Formula & Symmetry & Case & Method & Remark & Result & expt. \\
\hline
SnSi$_3$ & P-4m2 & under biaxial strain of +1.5% in the (001) plane & GGA-PBEsol & doubtful: the gap is so narrow that the bands may be inverted & hole mass (harmonic mean over directions) 0.158 m_e & - \\
cubic perovskite CsCdBr3 & Pm-3m & - & PW91 & doubtful & hole mass (harmonic mean over directions) 1.206 m_e & - \\
Sc$_2$GaAlN$_4$ & R3m & - & PW91 & - & hole mass (harmonic mean over directions) 0.671 m_e & - \\
c-BAs & - & under biaxial strain of -0.8% in the (111) plane & GGA-PBEsol & - & hole mass (harmonic mean over directions) 0.232 m_e; shear modulus (Hill average) 131.8 GPa; Young's modulus (Hill average) 305.2 GPa; energy relative to the unstrained cell 2.083 meV/atom; mean in-plane stress, positive in tension -3.072 GPa & unstrained BAs (cubic, F-43m): shear modulus = 128 GPa, Young's modulus = 388 GPa (single crystal) \\
ScInGaN$_3$ & P3m1 & - & SCAN & - & hole mass (harmonic mean over directions) 0.646 m_e & - \\
In$_2$AlN$_3$ & P-3m1 & -2.4% axial strain in the [0001] direction & revPBE & - & hole mass (harmonic mean over directions) 0.675 m_e & - \\
InAlP$_2$ & P-4m2 & lattice parameters set to GaAlP$_2$ values & GGA-PBE & - & hole mass (harmonic mean over directions) 0.278 m_e & - \\
thiogallate-type CdAl$_2$Se$_4$ & - & - & PBEsol+D3 & doubtful & hole mass (harmonic mean over directions) 0.406 m_e & - \\
rock-salt NaBr & - & - & PBE+D4 & - & hole mass (harmonic mean over directions) 0.998 m_e & - \\
LiO3Br & R3m & - & LAK & - & hole mass (harmonic mean over directions) 1.000 m_e & - \\
B$_2$AsSb & R3m & +3% axial strain in the [0001] direction & PBE+D3 & - & hole mass (harmonic mean over directions) 0.232 m_e & - \\
stishovite (SiO2) & P42/mnm & - & LDA & - & hole mass (harmonic mean over directions) 1.203 m_e & - \\
K$_7$NaS$_4$ & P-43m & - & LDA & - & hole mass (harmonic mean over directions) 2.774 m_e; energy of mixing from Na2S and K2S in the Fm-3m structure 17.44 meV/atom & - \\
Al$_3$BN$_4$ & Cm & - & GGA-PBEsol & - & hole mass (harmonic mean over directions) 0.815 m_e; highest zone-centre vibration of the computed cell 831.1 cm⁻¹ & - \\
K$_2$HF & P4/mmm & - & GGA-PBEsol & - & hole mass (harmonic mean over directions) 1.146 m_e; shear modulus (Hill average) 14.89 GPa; Young's modulus (Hill average) 36.91 GPa; highest zone-centre vibration of the computed cell 675.3 cm⁻¹; energy of mixing from KF and KH in the Fm-3m structure 7.148 meV/atom; Poisson's ratio (Hill average) 0.239 & - \\
Hf$_4$Ni$_4$SnGe$_3$ & P-43m & - & GGA-PBEsol & - & hole mass (harmonic mean over directions) 0.527 m_e; shear modulus (Hill average) 88.56 GPa; Young's modulus (Hill average) 222.8 GPa; highest zone-centre vibration of the computed cell 265.8 cm⁻¹; energy of mixing from HfNiSn and HfNiGe in the F-43m structure 20.61 meV/atom; Poisson's ratio (Hill average) 0.258 & - \\
Ga$_4$AsP$_3$ & P-43m & - & GGA-PBEsol & - & hole mass (harmonic mean over directions) 0.176 m_e; shear modulus (Hill average) 50.56 GPa; Young's modulus (Hill average) 125.5 GPa; highest zone-centre vibration of the computed cell 350.3 cm⁻¹; energy of mixing from GaAs and GaP in the F-43m structure 6.413 meV/atom; Poisson's ratio (Hill average) 0.241 & - \\
AlIn2P2As & I-4m2 & - & LDA & - & hole mass (harmonic mean over directions) 0.161 m_e & - \\
Ca$_2$AsI & R-3m & - & LDA & - & hole mass (harmonic mean over directions) 0.534 m_e & - \\
ZrSiC$_2$ & P3m1 & - & GGA-PBE & - & hole mass (harmonic mean over directions) 0.374 m_e & - \\
β-NaN$_3$ & - & - & GGA-PBEsol & - & hole mass (harmonic mean over directions) 2.232 m_e; elastic constant C11 34.97 GPa; elastic constant C12 12.68 GPa; elastic constant C13 20.34 GPa; elastic constant C33 96.12 GPa & - \\
Sr$_2$MoWO$_8$ & I-4 & - & r²SCAN & - & hole mass (harmonic mean over directions) 2.485 m_e & - \\
MgHgS$_2$ & P-4m2 & -1% axial strain in the [001] direction & revPBE & - & hole mass (harmonic mean over directions) 0.399 m_e & - \\
cubic BaF2 & Fm-3m & - & RPBE & doubtful & hole mass (harmonic mean over directions) 4.275 m_e & - \\